First-principles data

DFT (r2SCAN) gives ordered YMg0.75Zn0.25 (P4/mmm) a L* (CIELAB colour) of 78, a colour parameter a* of 1, a CIELAB b* of 1 and a chroma in the CIE L*a*b* colour space of 2.

DFT (r2SCAN) gives Sc4GaSiN2 (P-6m2) a L* (CIELAB colour) of 77, a colour parameter a* of 0.00, a CIELAB b* of 5 and a chroma in the CIE L*a*b* colour space of 5.

DFT (r2SCAN) predicts that Ca2IrPt3Al4 (P-4m2) has a L* (CIELAB colour) of 82, a colour parameter a* of 1, a CIELAB b* of 2 and a chroma in the CIE L*a*b* colour space of 2.

DFT (r2SCAN) predicts that Nb4Zn5 (I4/mmm) has a L* (CIELAB colour) of 76, a colour parameter a* of 0.00, a CIELAB b* of 1 and a chroma in the CIE L*a*b* colour space of 1.

DFT (r2SCAN) gives YGaAl (C2/m) a L* (CIELAB colour) of 78, a colour parameter a* of -4, a CIELAB b* of -1 and a chroma in the CIE L*a*b* colour space of 4.

DFT (r2SCAN) gives Ba2Au6Si3 (P-62m) a L* (CIELAB colour) of 74, a colour parameter a* of 5, a CIELAB b* of 7 and a chroma in the CIE L*a*b* colour space of 9.

r²SCAN+rVV10 predicts that AgInBi2 (P4/mmm) has a L* (CIELAB colour) of 87, a colour parameter a* of 0.00, a CIELAB b* of -2 and a chroma in the CIE L*a*b* colour space of 2.

DFT (r2SCAN) gives SrB6 (Pm-3m) a L* (CIELAB colour) of 63, a colour parameter a* of -4, a CIELAB b* of -3 and a chroma in the CIE L*a*b* colour space of 5.

DFT (r2SCAN) gives Y3HfRu4 (R-3m) a L* (CIELAB colour) of 73, a colour parameter a* of 1, a CIELAB b* of 9 and a chroma in the CIE L*a*b* colour space of 9.

DFT (r2SCAN) predicts that Y2RuPt3Si4 (P-4m2) has a L* (CIELAB colour) of 75, a colour parameter a* of 1, a CIELAB b* of 5 and a chroma in the CIE L*a*b* colour space of 5.

DFT (r2SCAN) gives Y2Pd3Cu2 (C2/m) a L* (CIELAB colour) of 77, a colour parameter a* of 3, a CIELAB b* of 2 and a chroma in the CIE L*a*b* colour space of 3.

DFT (r2SCAN) predicts that La8RuZn2 (C2/m) has a L* (CIELAB colour) of 84, a colour parameter a* of 0.00, a CIELAB b* of 3 and a chroma in the CIE L*a*b* colour space of 3.